Y3Ag2Al (C2/m, #12); LDA; density of states within about 0.4 eV of the Fermi level 0.844 states/eV per atom
Au4In7Bi (P-43m, #215), zinc on the indium site (site 1 of 3), 1 of 14 replaced; PBEsol+SOC; density of states within about 0.4 eV of the Fermi level 0.340 states/eV per atom
hexagonal MnCoGe (P63/mmc), Bi substituting for Mn, 1 in 12; HISS; density of states within about 0.4 eV of the Fermi level 0.226 states/eV per atom; spin polarisation near the Fermi level -1.64 %; net spin moment of the cell 59.25 μB; largest spin moment on one atom 4.461 μB
Sr3PtSn3 (P-1, #2), sodium on the strontium site (15-fold site), 1 of 12 replaced; r2SCAN; density of states within about 0.4 eV of the Fermi level 0.408 states/eV per atom
Hf3Ge2 (P4/mbm, #127); LDA; density of states within about 0.4 eV of the Fermi level 0.673 states/eV per atom
Ti5NbC2N4 (P3m1, #156), neutral titanium vacancy defect (site 3 of 5), 48-atom host supercell; PBEsol; density of states within about 0.4 eV of the Fermi level 0.326 states/eV per atom
Ti4V3C3N4 (R3m, #160); PBEsol; density of states within about 0.4 eV of the Fermi level 0.482 states/eV per atom
Cu3AsS4 (P-43m, #215), gallium on the copper site, 1 of 12 replaced; v2-sregTM; density of states within about 0.4 eV of the Fermi level 0.365 states/eV per atom
Mo2AlC (R3m, #160); HSEsol+SOC; density of states within about 0.4 eV of the Fermi level 0.406 states/eV per atom
LiWF6 (Fm-3m), Mg substituting for Li, 1 in 4; rev-vdW-DF2 (remark: doubtful: the average over energy may be far from the value at the Fermi level itself, and can even change the other way); density of states within about 0.4 eV of the Fermi level 0.956 states/eV per atom
CaGa2Sn (Pnma, #62); r2SCAN+D3(BJ); density of states within about 0.4 eV of the Fermi level 0.231 states/eV per atom
WTi2SnS8 (C2/m, #12); r2SCAN+SOC; density of states within about 0.4 eV of the Fermi level 0.349 states/eV per atom
BaPt2Ga2 (I4/mmm); r2SCAN; density of states within about 0.4 eV of the Fermi level 0.512 states/eV per atom
ZrNbAlC (P-3m1), Ge substituting for Al, 1 in 8; HSE06; density of states within about 0.4 eV of the Fermi level 0.289 states/eV per atom
Ti5TaAl2C4 (P-3m1, #164), neutral carbon vacancy defect (next to 6 Ti), 48-atom host supercell; GAM; density of states within about 0.4 eV of the Fermi level 0.397 states/eV per atom
YZr2Ga9 (P4/mmm, #123), tantalum on the zirconium site, 1 of 4 replaced; GAM; density of states within about 0.4 eV of the Fermi level 0.409 states/eV per atom
ZrPd6Zn (P4/mmm, #123); HSE06; density of states within about 0.4 eV of the Fermi level 0.379 states/eV per atom
Ag3Al5 (P3m1), Zn substituting for Ag (site 2 of 6), 16.7% Zn; LDA; density of states within about 0.4 eV of the Fermi level 0.362 states/eV per atom
Hf6FeGe2 (P31m), neutral Hf interstitial, 27-atom cell; optPBE-vdW; density of states within about 0.4 eV of the Fermi level 0.849 states/eV per atom
Nb5Si4 (P63/mcm), As substituting for Si (8-fold site), 1 in 16; SG4; density of states within about 0.4 eV of the Fermi level 0.553 states/eV per atom
NbMoAs4 (P2/m, #10); r2SCAN; density of states within about 0.4 eV of the Fermi level 0.337 states/eV per atom
W3SeS (Cmcm, #63); rev-vdW-DF2; density of states within about 0.4 eV of the Fermi level 0.736 states/eV per atom
Ga3B2P3Sb2 (R3m, #160), aluminum on the gallium site (next to 3 P), 8.33% Al doping; r2SCAN (remark: doubtful: differences from other cells or methods may come from unequal k-meshes, smearings or other settings); density of states within about 0.4 eV of the Fermi level 0.102 states/eV per atom
CrNi9Cu2 (P4/mmm), neutral Cr-on-Ni antisite (site 3 of 4), 48-atom cell; BEEF-vdW; density of states within about 0.4 eV of the Fermi level 1.364 states/eV per atom; spin polarisation near the Fermi level -6.59 %; net spin moment of the cell 18.61 μB; largest spin moment on one atom 2.175 μB